PBEsol gives Nb2PtSi2 (P4/mbm, No. 127) an average DOS within approximately ±0.4 eV of the Fermi level of 0.547 states/eV per atom.